## hexagonal La2O3, V_La-N_O complex, charge +4, at a 4-fold site of O, C1 symmetry, local vibrational mode: the 2nd highest of 6
DFT-r2SCAN results
kinetic energy distribution (KED) fraction for the N atom in the defect: 0.69
fraction of the mode's kinetic energy on an O atom 1.24 Å from the defect's N (larger fraction of 2 such atoms): 0.11
fractional contribution to the mode's kinetic energy from the smaller contributor of 2 oxygen atoms 1.24 Å from the defect's nitrogen: 0.10
mode kinetic energy fraction on O at 1.28 Å from the defect's N: 0.09
angle between the c axis and the displacement of the defect N atom: 35 °

## GaN, F_i-S_N complex, charge 0, Cs symmetry, local vibrational mode: the 6th highest of 7, in a phonon gap
DFT-r2SCAN results
kinetic energy distribution (KED) fraction for the F atom in the defect: 0.32
mode kinetic energy fraction on S at 2.35 Å from the defect's F: 0.24
mode KE fraction on one Ga (2.06 Å from defect F): 0.12
higher of the kinetic energy distribution (KED) fractions for the 2 gallium atoms 1.98 Å from the defect's fluorine: 0.06
squared amplitude of the normalised mass-weighted eigenvector on a Ga atom 1.98 Å from the defect F, smaller of 2 such values: 0.06
angle between the c axis and the displacement of the defect F atom: 19 °